- V2N [P-31m], Be on V's site, rich limits set by the pure elements or spontaneous vacancies, ignoring other compounds: PBEsol on r2SCAN geometries (remark: not checked against measurements) solution energy (V-rich, Be from bulk Be) 1.84 eV, solution energy (N-rich, Be from bulk Be) 0.16 eV
- extra Cd atom in porous organosilicate glass (SiCOH) with two methyl groups to three Si, total cell charge 0, mean over cells of the lowest-energy site: PBEsol on r2SCAN geometries (remark: not checked against measurements; the glass is a bond-switching model) solution energy (against bulk Cd) 1.12 eV, solution energy (against a free Cd atom) -0.07 eV
- Ta5N6 [P63/mcm], Pd on N's site: DFT (r2SCAN) (remark: not checked against measurements; the ideal crystal is unstable in this method) solution energy (against bulk Pd and N2) 3.73 eV
- RuSi [Pm-3m], vanadium substitutional on Ru, rich limits from the elemental reference phases or the onset of spontaneous vacancy formation, neglecting secondary compound phases: RPBE on r2SCAN geometries (remark: not checked against measurements; the lone guest isn't fully relaxed) solution energy (Ru-rich, V from bulk V) 0.28 eV, solution energy (Si-rich, V from bulk V) -0.19 eV
- TaSi2 [P6222], Sc substitutional on Ta (Sc(Ta)): DFT (r2SCAN) (remark: not checked against measurements) solution energy (against bulk Sc and bulk Ta) 0.24 eV
- HfC [Fm-3m], Ge substitutional on Hf (Ge(Hf)), rich limits from the elemental reference phases or the onset of spontaneous vacancy formation, neglecting secondary compound phases: DFT (r2SCAN) (remark: not checked against measurements) solution energy (Hf-rich, Ge from bulk Ge) 6.08 eV, solution energy (C-rich, Ge from bulk Ge) 4.63 eV
- an extra Co atom in amorphous sp²-bonded BN, charge +1, Fermi level at mid-gap, mean over cells' lowest sites: HSE06 on r2SCAN geometries (remark: not checked against measurements; the glass is a bond-switching model; the glass settled further in some cells; charge or spin leaves the guest in some cells) solution energy (against a free Co atom) -2.56 eV
- an extra Fe atom in organosilicate glass (SiCOH) with two methyl groups to three Si, charge -1, Fermi level at mid-gap, mean over cells' lowest sites: DD-PBE0 on r2SCAN geometries (remark: not checked against measurements; the glass is a bond-switching model) solution energy (against a free Fe atom) 2.68 eV